Simulation summary

ordered Rb<sub>0.2</sub>K<sub>0.8</sub>F, (110) slab, film thickness ~11 Å, {321}-oriented with respect to the parent cubic axes, Cs in place of the outermost K by HISS -> ionization potential 7.35 eV
CsAu<sub>2</sub>F<sub>7</sub> (space group #15), (001) facet, 9.4 Å thick by HSE06 -> electron affinity 5.07 eV
MgSeO<sub>4</sub> (space group #82), (100) facet, 5.4 Å thick by N12-SX -> ionization potential 9.61 eV
Hf<sub>2</sub>ZnC (space group #11), neutral Hf self-interstitial, 32-site supercell, all Δμ = 0 relative to the elemental phases by PBEsol -> E<sub>f</sub> 2.38 eV